A Sn atom occupying a Ga lattice site in NaCl-type GaTe (substituted fraction x = 1/27) was studied in HSE (remark: doubtful), where its DOS within ~0.4 eV of E_F equals 0.446 states/eV per atom.
orthorhombic Hf3Ru4Al in #47 was studied in OFR2, where its DOS within ~0.4 eV of E_F equals 0.343 states/eV per atom.
Mo substituting for Al (next to 8 Al and 4 Ti) in TiAl2 in I41/amd (1 in 16) was studied in HSEsol, where its DOS within ~0.4 eV of E_F equals 0.363 states/eV per atom.
Within r²SCAN, BaIr2In9 in P6/mmm is found to have a DOS within ~0.4 eV of E_F of 0.212 states/eV per atom.
Within rVV10, an As atom occupying a Se lattice site (site 3 of 5) in monoclinic Hf2Pt2Se5Te3 in #6 (substituted fraction x = 1/10) is found to have a DOS within ~0.4 eV of E_F of 0.278 states/eV per atom.
A P atom occupying a S lattice site (next to 2 Ta and 1 Zr) in monoclinic TaZrS4 in #10 (substituted fraction x = 1/16) was studied in optB88-vdW (remark: doubtful: the average over energy may be far from the value at the Fermi level itself, and can even change the other way), where its DOS within ~0.4 eV of E_F equals 0.361 states/eV per atom.
An As atom occupying a Co lattice site in ε-Co3N (substituted fraction x = 1/18) was studied in r²SCAN (remark: doubtful), where its DOS within ~0.4 eV of E_F equals 0.774 states/eV per atom, its spin polarization near E_F equals -42.29 %, its total magnetic moment per cell equals 17.68 Bohr magnetons and its maximum site-projected spin moment equals 1.624 Bohr magnetons.
The neutral Zr self-interstitial in monoclinic HfZr2TaSe8 in #12 (simulation box of 24 atoms) was studied in GGA-PBEsol, where its DOS within ~0.4 eV of E_F equals 0.399 states/eV per atom.
Within r2SCAN+SOC, an Au atom occupying an In lattice site in cubic Ti3In in #221 (substituted fraction x = 1/8) is found to have a DOS within ~0.4 eV of E_F of 1.223 states/eV per atom.
A K atom occupying a Sr lattice site in monoclinic LiSr2RuO6 in #14 (substituted fraction x = 1/8) was studied in r2SCAN+D3(BJ), where its DOS within ~0.4 eV of E_F equals 0.352 states/eV per atom, its spin polarization near E_F equals 56.76 %, its total magnetic moment per cell equals 2.878 Bohr magnetons and its maximum site-projected spin moment equals 0.454 Bohr magnetons.
A neutral La vacancy (12-fold site) in La3Pt4Ge4 in Immm (33-atom cell) was studied in BEEF-vdW, where its DOS within ~0.4 eV of E_F equals 0.683 states/eV per atom.
Within GGA-PBEsol, rhombohedral Sr2IrCo in #160 is found to have a DOS within ~0.4 eV of E_F of 0.933 states/eV per atom, a spin polarization near E_F of -35.59 % and a maximum site-projected spin moment of 1.178 Bohr magnetons.
Within r²SCAN, neutral H in an interstitial position in A15 W3Si (simulation box of 32 atoms) is found to have a DOS within ~0.4 eV of E_F of 0.407 states/eV per atom.
A Pb atom occupying an Ag lattice site (site 1 of 5) in tetragonal Au3Ag12Cu in #123 (substituted fraction x = 1/24) was studied in r²SCAN, where its DOS within ~0.4 eV of E_F equals 0.292 states/eV per atom.
Zn substituting for Al in BaPd2Al in R-3m (1 in 8) was studied in GGA-PBEsol, where its DOS within ~0.4 eV of E_F equals 0.438 states/eV per atom.
Mn substituting for Ni in LaNi2Ag3 in P6/mmm (1 in 12) was studied in r²SCAN, where its DOS within ~0.4 eV of E_F equals 0.528 states/eV per atom, its spin polarization near E_F equals -6.29 %, its total magnetic moment per cell equals 4.481 Bohr magnetons and its maximum site-projected spin moment equals 4.145 Bohr magnetons.
Within HSE, Pb substituting for In in InSn in P-6m2 (1 in 18) (remark: doubtful) is found to have a DOS within ~0.4 eV of E_F of 0.442 states/eV per atom.
Within GGA-PBEsol, In substituting for Ga in Ba3Ga2Al3 in P63/mmc (1 in 8) is found to have a DOS within ~0.4 eV of E_F of 0.471 states/eV per atom.
hexagonal Mg2RhSi in #194 was studied in r2SCAN-L (remark: doubtful), where its DOS within ~0.4 eV of E_F equals 0.220 states/eV per atom.
Within r²SCAN, trigonal Sc3HfC2S2 in #156 is found to have a DOS within ~0.4 eV of E_F of 0.257 states/eV per atom.
monoclinic ordered Ta0.25Nb1.75N3 in #6 was studied in HISS (remark: doubtful: the cells may differ in a second way, such as a distortion that only some of them made, so their differences needn't come from the stated change), where its DOS within ~0.4 eV of E_F equals 0.190 states/eV per atom.
Within DFT-LDA, monoclinic AgCu7 in #10 is found to have a DOS within ~0.4 eV of E_F of 0.280 states/eV per atom.
A neutral O-site vacancy (site 2 of 3) in monoclinic Ba2Ir3O8 in #12 (simulation box of 26 atoms) was studied in r²SCAN (remark: doubtful: the average over energy may be far from the value at the Fermi level itself, and can even change the other way), where its DOS within ~0.4 eV of E_F equals 0.446 states/eV per atom.
A neutral Sc-site vacancy in L12 ScIr3 in #221 (simulation box of 32 atoms) was studied in r²SCAN, where its DOS within ~0.4 eV of E_F equals 0.875 states/eV per atom.
rhombohedral IrPd3Al4 in #146 was studied in r²SCAN, where its DOS within ~0.4 eV of E_F equals 0.368 states/eV per atom.
orthorhombic Fe5AgPt3Ni in #25 was studied in r²SCAN, where its DOS within ~0.4 eV of E_F equals 0.582 states/eV per atom, its spin polarization near E_F equals -53.70 % and its maximum site-projected spin moment equals 3.133 Bohr magnetons.
Within HSE, a neutral Ag-site vacancy (next to 9 Ag and 3 In) in trigonal Au3Ag5In4 in #156 (simulation box of 48 atoms) is found to have a DOS within ~0.4 eV of E_F of 0.250 states/eV per atom.
The neutral Ga self-interstitial in monoclinic In3Ga3AsSb5 in #8 (simulation box of 36 atoms) was studied in r²SCAN, where its DOS within ~0.4 eV of E_F equals 0.135 states/eV per atom.
Within GGA-PBEsol, orthorhombic Ag8Au2Sn2Bi3Sb in #42 is found to have a DOS within ~0.4 eV of E_F of 0.348 states/eV per atom.
A neutral O-site vacancy in trigonal Ir2HgO6 in #162 (simulation box of 27 atoms) was studied in BLYP, where its DOS within ~0.4 eV of E_F equals 0.738 states/eV per atom, its spin polarization near E_F equals -0.76 %, its total magnetic moment per cell equals 1.647 Bohr magnetons and its maximum site-projected spin moment equals 0.391 Bohr magnetons.
Within r²SCAN, orthorhombic BaSr2RhO5 in #71 is found to have a DOS within ~0.4 eV of E_F of 0.315 states/eV per atom, a spin polarization near E_F of -43.17 % and a maximum site-projected spin moment of 0.569 Bohr magnetons.
Within HSE, a neutral Hf-site vacancy (site 1 of 2) in triclinic Hf2Ta5MoC6 in #1 (simulation box of 28 atoms) is found to have a DOS within ~0.4 eV of E_F of 0.235 states/eV per atom.